Calculated properties

Al-site Zn at the symmetric tilt grain boundary with (112) boundary plane and [1-10] tilt axis in θ-CuAl₂, solute coverage of one atom per 0.83 nm² by RPBE (remark: not checked against measurements) => E_seg,min (from a substitutional site in bulk CuAl₂, negative if bound) -0.27 eV
S substituting for Al at the coincidence interface of Al-terminated θ-CuAl2(001) with O-terminated α-quartz SiO2(0001), one impurity atom per 1.08 nm², near-coincidence match of 3:5 surface cells, in-plane rotation 15°, misfit accommodated by straining SiO₂ 3.5% and -0.4% by RPBE (remark: not checked against measurements; an idealized interface, with no sites tried inside the SiO2; the partner has distorted) => E_seg,min (from a substitutional site in bulk CuAl₂, negative if bound) -1.64 eV
S substituting for Cu at the coincidence interface of Al-terminated θ-CuAl2(001) with two sheets of graphene, one solute atom per 1.08 nm², matched at 3:20 surface cells, rotated by 15°, graphene strained by 3.5% and -0.4% by RPBE+D4 (remark: not checked against measurements; an idealized interface, with no sites tried inside the graphene; the solute relaxes over 1 Å off that site) => E_seg,min (from a substitutional site in bulk CuAl₂, negative if bound) -2.12 eV
Cu substituting for Al at the metastable form of the coincidence interface of Al-terminated θ-CuAl2(001) with Ta-terminated WC-type TaN(0001), substituting on the most compressed Al site, one antisite atom per 1.08 nm², matched at 3:15 surface cells, rotated by 15°, TaN strained by 0.1% and -3.7% by DFT (r2SCAN) (remark: not checked against measurements; an idealized interface, with no sites tried inside the TaN; the clean interface may be only metastable) => ΔE_seg from a substitutional site in bulk CuAl₂ (negative = attractive) 0.00 eV
S substituting for Al at the coincidence interface of Al-terminated θ-CuAl2(001) with TiN(001), one impurity atom per 0.72 nm², near-coincidence match of 1:4 surface cells, in-plane rotation 0°, misfit accommodated by straining TiN 0.3% and 0.3% by RPBE (remark: not checked against measurements; an idealized interface, with no sites tried inside the TiN; the solute relaxes over 1 Å off that site) => E_seg,min (from a substitutional site in bulk CuAl₂, negative if bound) -0.34 eV